DFT results

Task: estimate the DFT-PBEsol result for LaCN$_{2}$Cl(010) surface (space group P2$_{1}$/m) (6.0-Å-thick slab).
Answer: surface energy σ 0.7 J/m2

Q: What does DFT-PBE give for Ga$_{3}$Al$_{2}$Sb$_{5}$(11$\bar{2}$0) surface (space group R3m) (4.4-Å-thick slab)?
A: The surface energy σ is 0.4 J/m2.

Q: What does DFT-PBEsol give for Ge$_{2}$BiSbTe$_{5}$(010) surface (space group Cm) (6.0-Å-thick slab)?
A: The surface energy σ is 0.1 J/m2.

Q: What does optB86b-vdW give for chalcopyrite CuGaSe$_{2}$(110) surface (space group I$\bar{4}$2d) (10.1-Å-thick slab) (remark: doubtful: it includes the strain energy of another functional's geometry)?
A: The surface energy σ is 0.5 J/m2.

Task: estimate the DFT (LDA) result for the (100) surface of KCdSb (space group P4/nmm) (11.9 Å film) (remark: doubtful: it includes the strain energy of another functional's geometry).
Answer: surface energy σ 0.5 J/m2

Q: What does DFT-PBEsol give for the (110) surface of MnPtAs (space group F-43m) (4.2 Å film)?
A: The surface energy σ is 1.3 J/m2.

Task: estimate the DFT-PBEsol result for CuZnS$_{2}$(11$\bar{2}$0) surface (space group P3m1) (5.5-Å-thick slab).
Answer: surface energy σ 0.6 J/m2

Q: What does DFT-PBEsol give for chalcopyrite CuInSe$_{2}$(110) surface (space group I$\bar{4}$2d) (4.2-Å-thick slab) (remark: doubtful: it includes the strain energy of another functional's geometry)?
A: The surface energy σ is 0.4 J/m2.

Task: estimate the DFT-PBEsol result for InGa$_{4}$As$_{5}$(100) surface (space group I$\bar{4}$) (4.6-Å-thick slab).
Answer: surface energy σ 1.0 J/m2

Q: What does PET-MAD-S 1.6 (machine-learned potential) give for the (100) surface of ScBSe3 (space group I-4m2) (3.6 Å film)?
A: The surface energy σ is 0.3 J/m2.

Task: estimate the DFT-PBEsol result for L12 Au$_{3}$Ni(111) surface (space group Pm$\bar{3}$m) (4.6-Å-thick slab).
Answer: surface energy σ 1.2 J/m2

Q: What does DFT-PBEsol give for the (010) surface of TiO2 (space group Pnma) (7.5 Å film)?
A: The surface energy σ is 0.4 J/m2.
As measured, TiO2 (rutile, P42/mnm) has a mean surface energy of 2.2 J/m² (anhydrous surface).

Task: estimate the DFT-PBEsol result for brannerite CdV$_{2}$O$_{6}$(010) surface (5.3-Å-thick slab).
Answer: surface energy σ 0.7 J/m2

Task: estimate the DFT (LDA) result for Cs$_{2}$NaScF$_{6}$(110) surface (space group Fm$\bar{3}$m) (9.1-Å-thick slab).
Answer: surface energy σ 0.5 J/m2

Task: estimate the DFT-PBE result for Au$_{2}$InSn(100) surface (space group Pmn2$_{1}$) (6.1-Å-thick slab) (remark: doubtful: it includes the strain energy of another functional's geometry).
Answer: surface energy σ 0.7 J/m2

Q: What does EAM (force field) give for the (010) surface of CuAl7 (space group Cmmm) (17.3 Å film)?
A: The surface energy σ is 1.1 J/m2.

Q: What does DFT-r2SCAN give for the (100) facet of tetragonal Nb3MoCN2 (space group I4mm) (6.5 Å film)?
A: The surface energy σ is 1.6 J/m2.

Q: What does optB88-vdW give for the (110) surface of Nb2Cr2CN (space group P4mm) (4.3 Å film) (remark: doubtful: it includes the strain energy of another functional's geometry)?
A: The surface energy σ is 2.3 J/m2.

Q: What does PET-OMAD-S (machine-learned potential) give for B$_{2}$NP(11$\bar{2}$0) surface (space group R3m) (5.8-Å-thick slab)?
A: The surface energy σ is 0.4 J/m2.

Q: What does DFT-r2SCAN give for the (10-11) surface of OsPt4 (space group R-3m) (9.5 Å film) (remark: doubtful: it includes the strain energy of another functional's geometry)?
A: The surface energy σ is 2.2 J/m2.

Q: What does SevenNet-l3i5 (machine-learned potential) give for TaSiC$_{2}$(11$\bar{2}$0) surface (space group P6$_{3}$mc) (4.8-Å-thick slab)?
A: The surface energy σ is 1.6 J/m2.

Task: estimate the r2SCAN+rVV10 result for ZrTiN$_{2}$(001) surface (space group Pmmn) (12.4-Å-thick slab) (remark: doubtful: it includes the strain energy of another functional's geometry).
Answer: surface energy σ 3.2 J/m2

Q: What does PET-MAD-S 1.6 (machine-learned potential) give for GeSiO$_{4}$(110) surface (space group C222$_{1}$) (10.2-Å-thick slab)?
A: The surface energy σ is 1.2 J/m2.

Q: What does PBE+D3 give for 2H-GaSb(11$\bar{2}$0) surface (10.7-Å-thick slab) (remark: doubtful: it includes the strain energy of another functional's geometry)?
A: The surface energy σ is 0.6 J/m2.